Relaxed structures from a DFT study of the reaction Ta(CH3)3Cl2* → Ta(CH3)2Cl2* + CH3* on Al-terminated Al3Ta(110) precovered with 7.2 CH3 per nm²

They can include metastable forms and reference structures, such as a clean host or a free molecule. Learned potentials proposed many of the starting structures, and made any amorphous part.

A slab (Al66C10H30Ta18), relaxed in rev-vdW-DF2 with the first 48 atoms held:
124
Lattice="10.8783 0 0 -2.7196 12.8247 0 0 0 30" pbc="T T F"
Al 1.36 2.138 6
Al 4.079 2.138 6
Al 6.799 2.138 6
Al 9.518 2.138 6
Al -1.36 6.412 6
Al 1.36 6.412 6
Al 4.079 6.412 6
Al 6.799 6.412 6
Al -1.36 10.687 6
Al 1.36 10.687 6
Al 4.079 10.687 6
Al 6.799 10.687 6
Al 0 0 7.36
Ta 2.72 0 7.36
Al 5.439 0 7.36
Ta 8.159 0 7.36
Ta 0 4.275 7.36
Al 2.72 4.275 7.36
Ta 5.439 4.275 7.36
Al 8.159 4.275 7.36
Al 0 8.55 7.36
Ta 2.72 8.55 7.36
Al 5.439 8.55 7.36
Ta 8.159 8.55 7.36
Al 1.36 2.138 8.72
Al 4.079 2.138 8.72
Al 6.799 2.138 8.72
Al 9.518 2.138 8.72
Al -1.36 6.412 8.72
Al 1.36 6.412 8.72
Al 4.079 6.412 8.72
Al 6.799 6.412 8.72
Al -1.36 10.687 8.72
Al 1.36 10.687 8.72
Al 4.079 10.687 8.72
Al 6.799 10.687 8.72
Ta 0 0 10.079
Al 2.72 0 10.079
Ta 5.439 0 10.079
Al 8.159 0 10.079
Al 0 4.275 10.079
Ta 2.72 4.275 10.079
Al 5.439 4.275 10.079
Ta 8.159 4.275 10.079
Ta 0 8.55 10.079
Al 2.72 8.55 10.079
Ta 5.439 8.55 10.079
Al 8.159 8.55 10.079
Al 1.37 2.129 11.376
Al 9.532 2.133 11.355
Al 1.357 6.441 11.395
Al -1.372 10.685 11.447
Al 6.787 10.693 11.369
Al 4.099 2.123 11.47
Al 6.831 2.131 11.478
Al -1.356 6.43 11.458
Al 4.062 6.387 11.483
Al 6.782 6.417 11.46
Al 1.369 10.697 11.461
Al 4.078 10.668 11.48
Ta 2.711 0.012 12.705
Ta 5.472 4.239 12.694
Ta 0.024 4.277 12.73
Ta 8.118 8.559 12.707
Ta 2.661 8.531 12.814
Al 2.759 4.198 12.922
Al -0.076 8.646 12.928
Al -2.671 12.79 12.88
Ta 5.5 12.805 12.855
Al 8.164 4.359 13.004
Al 5.392 8.423 13
Al 5.466 0.09 13.054
Al 9.578 2.198 13.925
Al 6.783 10.661 13.946
Al 1.356 2.081 13.984
Al 1.35 6.327 13.996
Al 1.301 10.92 14.246
Al 4.071 2.191 14.328
Al 6.854 2.258 14.306
Al 4.171 6.085 14.296
Al -1.35 6.407 14.275
Al 6.822 6.429 14.272
Al 4.022 10.524 14.254
Al -1.409 10.679 14.276
H 2.364 8.674 15.028
C 1.675 7.819 15.308
C 6.364 12.28 15.318
H 9.938 0.098 15.572
H 0.734 8.289 15.622
H 5.439 12.702 15.727
H 6.513 11.371 15.946
C 3.741 5.672 16.215
C 6.677 6.861 16.24
H 2.178 7.377 16.177
C 4.493 10.041 16.163
C 1.571 11.214 16.224
C 3.782 2.162 16.317
C 7.223 2.372 16.287
C -1.054 6.224 16.261
H 5.475 9.552 16.261
C -1.638 10.529 16.276
H 2.77 5.169 16.35
H 2.437 11.868 16.409
H 4.523 4.951 16.5
H -0.054 5.822 16.486
H 5.736 7.363 16.494
H 7.5 7.543 16.494
H 3.75 9.3 16.496
H 8.302 10.008 16.527
H 8.291 2.32 16.559
H 2.812 2.621 16.579
H 0.676 11.754 16.563
H 3.755 1.118 16.662
H 6.834 3.332 16.664
H 9.089 5.506 16.656
H -0.819 9.935 16.714
H 6.709 1.562 16.831
H -1.178 7.173 16.805
H 1.684 10.309 16.837
H -1.64 11.513 16.773
H 4.558 2.698 16.881
H 6.761 5.96 16.867
H 3.798 6.517 16.916
H 4.459 10.882 16.869
